Simulation summary

Within r2SCAN on r2SCAN+rVV10 geometries, a freestanding (111)-oriented monoclinic Hf0.5Zr0.5O2 (P21/c) thin film with a thickness of 5 cation layers (alternating planes of hafnium and zirconium, uptake of 3 H2O per 49 Å² cell on each face) (remark: the same calculation in r2SCAN+rVV10 missed its lab check) is found to have a surface energy γ (mean of both faces, relative to the crystal and free H2O at 0 K) of 0.04 J/m^2 and a mean H2O uptake energy per molecule, relative to the adsorbate-free film (negative if downhill) of -1.402 eV. Within a collision-limit estimate on ωB97M-V//PBE0-D3(BJ), the gas-phase reaction PtCpMe3 → PtCpMe2 + Me (remark: not checked against measurements) is found to have a common logarithm of an upper bound on the high-pressure-limit rate constant in s⁻¹ at 200 °C of -5.1, a common logarithm of an upper bound on the high-pressure-limit rate constant in s⁻¹ at 300 °C of -0.9 and a common logarithm of an upper bound on the high-pressure-limit rate constant in s⁻¹ at 400 °C of 2.0. Within PBE0-D3(BJ)/SMD//B3LYP-D4, the aqueous cleavage of the Si-N bond of SiF3-NHSiH3 (a cluster model of silicon nitride) by NH2OH (by its O) (1 M etchant, 3 more waters treated explicitly, associative channel) (remark: this method missed its lab check; the change with temperature is unreliable; another path, with a much lower barrier, may be taken instead; ωB97M-V's Si-N barriers are far below those from measured etch rates) is found to have a common logarithm of the transition-state theory (TST) rate per bond per second in 1 molar etchant at 80 °C of 6.6. Within r2SCAN + a Boltzmann size-effect model, Pd5ZnP in P4/mmm ((110) single crystal, transport along [1-10], fully diffuse surface scattering (p = 0)) (remark: not checked against measurements; its bulk resistivity comes from a calculation that missed its lab check) is found to have a resistivity of a 5 nm wide square wire at 295 K of 50.4 μΩ cm, a resistivity of a 10 nm wide square wire at 295 K of 31.5 μΩ cm and a resistivity of a 20 nm wide square wire at 295 K of 21.8 μΩ cm. thiophene adsorbed on TiN(111), with a full layer of O in the places of the next N, and H on one O in three (1.08 intact molecules per nm²) was studied in r2SCAN+rVV10 (remark: an idealized termination), where its net Bader charge of the adsorbate equals 0.05 e and its ΔΦ_ads equals -0.05 eV. Within HSE06 (relaxed in HSE06), an O vacancy occupied by a single H atom in amorphous In-Ga-Zn-O (In:Ga:Zn = 2:1:1) (remark: a learned potential made the glass; not checked against measurements; leaves out levels buried in the valence band; some of its traps are shallow in r2SCAN, and may ionise in a larger cell) is found to have an inter-site standard deviation of the occupied defect-state Kohn-Sham eigenvalue, charge -1 of 0.30 eV. an isolated neutral Xe–W atom pair (minimum-energy electronic state among those found) was studied in scalar-relativistic r2SCAN, where its energy of the next electron configuration found above the lowest at 1.1 Å separation equals 0.86 eV, its energy of the next electron configuration found above the lowest at 1.2 Å separation equals 0.82 eV, its energy of the next electron configuration found above the lowest at 1.3 Å separation equals 0.15 eV, its energy of the next electron configuration found above the lowest at 1.4 Å separation equals 0.01 eV, its energy of the next electron configuration found above the lowest at 1.5 Å separation equals 0.25 eV and its energy of the next electron configuration found above the lowest at 1.6 Å separation equals 0.72 eV. RuO4 adsorbed on β-Si3N4(0001) carrying 6.0 F atoms and 6.0 NH groups per square nanometre (0.67 intact molecules per nm²) was studied in r2SCAN+rVV10 (remark: the gap nearly closes, so it's sensitive to the cell and method), where its shortest hydrogen bond donated by surface N-H groups, H···O distance equals 2.26 Å and its largest change in Ru-O bond length on adsorption equals 0.010 Å. a single Al impurity atom in a borosilicate glass of composition four B to 15 Si (mean over the most stable site of each cell) was studied in HSE06 on r2SCAN geometries (remark: not checked against measurements; the glass is a bond-switching model), where its (3+/+) CTL above the VBM equals 2.35 eV and its (+/0) CTL above the VBM equals 4.80 eV. A surface O atom (bonded to 2 Hf, and to Si of the adsorbate; 0.1 Å above the adsorbate-free surface's top heavy atom) beside reacted trisilylamine (split into SiH3 (on O) and H6NSi2 (on Hf)) on pristine monoclinic HfO2(-111) (surface concentration Γ = 0.76 nm⁻²) was studied in r2SCAN+rVV10 (remark: other products may be lower), where its internuclear distance of the oxygen-hafnium bond equals 2.18 Å and its O(surface)-Si(adsorbate) bond distance equals 1.64 Å. An O atom (neighbours Ga at 1.82 Å (which has 4 O), Zn at 1.95 Å (4 O), In at 2.08 Å (5 O); 3.28 Å from the defect) at an O vacancy (charge +1; the missing O was bonded to 2 In, 1 Ga and 1 Zn; nearest metals Ga at 2.1 Å, In at 2.1 Å, Zn at 2.6 Å, In at 2.6 Å and Zn at 3.5 Å) in amorphous InGaZnO4 with a low mass density of 4.75 g cm⁻³ was studied in HSE06 on r2SCAN geometries (remark: not checked against measurements; a learned potential made the glass; this form is never the stable one in HSE06), where its contact hyperfine parameter for O-17 equals -64.3 MHz, its principal ¹⁷O HFCC (smallest in magnitude) equals -56.8 MHz, its intermediate-magnitude principal value of the ¹⁷O hyperfine tensor equals -57.1 MHz and its principal ¹⁷O hyperfine coupling constant of largest magnitude equals -79.0 MHz. gaseous Fe(C2H4)(CO)3⁺ (quartet, cation of: tricarbonyl(ethylene)iron) was studied in ωB97X-D3(BJ) (remark: a ground state's spin is unsure), where its zero-point vibrational energy equals 2.064 eV. the gas-phase reaction [Ba(NEt2)2]2 → 2 Ba(NEt2)2 was studied in a collision-limit estimate on ωB97M(2)//PBE0-D3(BJ) (remark: not checked against measurements), where its common logarithm of an upper bound on the high-pressure-limit rate constant in s⁻¹ at 200 °C equals -0.6, its common logarithm of an upper bound on the high-pressure-limit rate constant in s⁻¹ at 300 °C equals 3.2 and its common logarithm of an upper bound on the high-pressure-limit rate constant in s⁻¹ at 400 °C equals 5.9. Randomly located tungsten vacancy defects (V_W) in WSi2 in I4/mmm (17% of W sites, equivalent to 5.8 per 100 total lattice sites) was studied in PBEsol, where its DOS at EF equals 0.14 states/(eV atom). gaseous Mo(CNMe)⁻ (quartet, anion of: (methyl isocyanide)molybdenum) was studied in ωB97X-D3(BJ), where its molybdenum–carbon distance (centre to ligand) equals 1.909 Å. Within PBEsol, antisite disorder in Al3Ti in I4/mmm (D022 structure, long-range order parameter 0.75, where 1 is ordered and 0 random) is found to have a typical Ti–Ti nearest-neighbor distance of 2.84 Å, a typical shortest Ti–Al distance for each Ti atom of 2.72 Å and a typical Al–Al nearest-neighbor distance of 2.73 Å.